DFT results

a-InGaZnO4 (cooling rate 270 K/ps), O atom (bonded to 2 In and 2 Zn; 3.59 Å from the defect) at an O vacancy holding one H (charge +1; as H on metal; the missing O was bonded to 1 In and 3 Zn; nearest metals Zn at 1.9 Å, Zn at 2.3 Å, In at 2.6 Å, Zn at 2.9 Å and Ga at 3.2 Å) by LAK on r2SCAN geometries (remark: such values missed their lab check; a learned potential made the glass; includes a lasting rearrangement of the glass) -> ¹⁷O C_Q -1.82 MHz